CH$_3$OH adsorbed on CH$_2$CHCH$_2$-precovered Ru(0001) with 2.9 CH$_2$CHCH$_2$ per nm², 1.02 nm² cell by r2SCAN+rVV10//rev-vdW-DF2 (remark: the same calculation in rev-vdW-DF2 missed its lab check on clean surfaces; it binds differently on the clean surface) => change in adsorption energy from the clean surface (positive if weaker) 0.28 eV